r²SCAN run on Al3CuPt2 (P-4m2), point defect Cd_Al (next to 4 Pt), 1 in 12 finished: near-Fermi-level density of states (DOS, window half-width ≈ 0.4 eV) = 0.367 states/eV per atom
WC run on Ba3Fe2LaO9 (P-3m1), neutral point defect V_Fe, 30-atom cell finished: near-Fermi-level density of states (DOS, window half-width ≈ 0.4 eV) = 0.513 states/eV per atom, spin polarization ratio near the Fermi energy = -28.19 %, total magnetization of the cell = 10.04 Bohr magnetons, largest atomic spin magnetic moment = 2.383 Bohr magnetons
vdW-DF-C09 run on Hf2ZrIrAu2Al3 (Amm2), neutral Zr vacancy, 36-atom cell finished: near-Fermi-level density of states (DOS, window half-width ≈ 0.4 eV) = 0.594 states/eV per atom
LDA run on V3Al2C (P4132), B substituting for C, 25% B finished: near-Fermi-level density of states (DOS, window half-width ≈ 0.4 eV) = 0.553 states/eV per atom
r²SCAN run on AlAuCa (Pnma), neutral point defect Al_Ca, 24-atom cell finished: near-Fermi-level density of states (DOS, window half-width ≈ 0.4 eV) = 0.406 states/eV per atom
MGGAC run on Zr3NbO (Pm-3m), C substituting for O, 1 in 8 finished: near-Fermi-level density of states (DOS, window half-width ≈ 0.4 eV) = 0.627 states/eV per atom
MS1 run on In5Sn3 (P4/mmm), point defect Pb_Sn (site 1 of 2), 16.7% Pb finished: near-Fermi-level density of states (DOS, window half-width ≈ 0.4 eV) = 0.476 states/eV per atom
SG4 run on CaO4Ti2 (Cmcm), point defect Li_Ti, 1 in 12 finished: near-Fermi-level density of states (DOS, window half-width ≈ 0.4 eV) = 0.369 states/eV per atom
OFR2 run on AlSi5Sr4Zn2 (P-6m2) finished: near-Fermi-level density of states (DOS, window half-width ≈ 0.4 eV) = 0.382 states/eV per atom
vdW-DF3-opt1 run on D022 Al3Nb, point defect As_Nb, 20% As finished: near-Fermi-level density of states (DOS, window half-width ≈ 0.4 eV) = 0.261 states/eV per atom
HSE03 run on awaruite (FeNi3), point defect Hf_Ni, 1 in 24 finished: near-Fermi-level density of states (DOS, window half-width ≈ 0.4 eV) = 0.310 states/eV per atom, spin polarization ratio near the Fermi energy = -21.60 %, largest atomic spin magnetic moment = 3.469 Bohr magnetons
PBEsol+SOC run on ScTe (P63/mmc), point defect Br_Te (site 2 of 2), 1 in 16 finished: near-Fermi-level density of states (DOS, window half-width ≈ 0.4 eV) = 0.673 states/eV per atom
r²SCAN run on Y3Pd2Zn (P4/mmm), Co substituting for Pd, 1 in 8 finished: near-Fermi-level density of states (DOS, window half-width ≈ 0.4 eV) = 0.652 states/eV per atom
OFR2 run on IPdTe (P42/mmc) finished: near-Fermi-level density of states (DOS, window half-width ≈ 0.4 eV) = 0.500 states/eV per atom
LDA run on Al3Pd (P21/m), point defect Cd_Al (3-fold site), 5.56% Cd finished: near-Fermi-level density of states (DOS, window half-width ≈ 0.4 eV) = 0.274 states/eV per atom
HSE06 run on STi (P-6m2), vanadium-on-Ti substitution, 1 in 18 finished: near-Fermi-level density of states (DOS, window half-width ≈ 0.4 eV) = 0.170 states/eV per atom